* ordered AlP0.5Sb0.5 [R3m, no. 160], at 2 GPa: MS-B86bl volume 24 Å³ per atom
* La2Y2O4TeSe [Amm2, no. 38]: r2SCAN+D3(BJ) volume 20 Å³ per atom
* InAl3N4 [Pm], +2% biaxial strain in the (010) plane: DFT (PBEsol) volume 12 Å³ per atom
* MgS2 [Pa-3, no. 205], -1% biaxial strain in the (001) plane: vdW-DF3-opt2 volume 19 Å³ per atom